ordered Sn0.2Ge0.8Se0.8Te0.2 [R3m]
functional: PBEsol
bulk modulus: 47 GPa

CdZn5S5Se [R3], neutral O interstitial, 24-atom cell, from the pure elements
functional: HSE06
remark: doubtful: it includes the strain energy of another functional's geometry
defect formation energy: 0.22 eV